Computed values

| formula | space group | method | remark | net spin moment [μ_B/atom] |
|---|---|---|---|---|
| orthorhombic NdMnO3 | - | r²SCAN | 4f moments left out | 0.80 |
| orthorhombic CrVO4 | - | HSE06 | - | 0.00 |
| Sc(SeO3)Cl | Pnma, No. 62 | r2SCAN+rVV10 | - | 0.00 |
| InGa2Te3 | C2/m, No. 12 | vdW-DF3-opt2 | - | 0.00 |
| CaFe4O6 | Cmcm, No. 63 | r²SCAN | - | 0.00 |
| LaTh4N5 | I4/m | r2SCAN+rVV10 | - | 0.00 |
| PbTiO3 | R-3, No. 148 | r2SCAN+U+rVV10 | - | 0.00 |
| Ba2GeSe | Cmcm, No. 63 | r²SCAN | - | 0.00 |
| Fe2Ir | Cmcm, No. 63 | r²SCAN | - | 2.34 |
| LaNi3Cu2 | P6/mmm, No. 191 | r²SCAN | - | 0.00 |
| MgCu5 | R32 | MS2 | - | 0.00 |
| Sc6SbS5 | C2/m, No. 12 | r2SCAN+rVV10 | - | 0.00 |